At the revTPSS level, ordered Mg$_{0.25}$Cd$_{0.75}$O (space group Pm$\bar{3}$m) (remark: doubtful: it includes the strain energy of another functional's geometry) shows a ΔH$_{mix}$ relative to MgO (Fm$\bar{3}$m) and CdO (Fm$\bar{3}$m) of 93.01 meV/atom.